First-principles data

c-Si, (111) surface plane, 15.8 Å layer with hydrogen surface passivation by TPSS -> E_vac − E_CBM 3.82 eV
ScAlN2 in R3m, (11-20) surface, 4.8 Å film by vdW-DF-cx -> E_vac − E_CBM 2.55 eV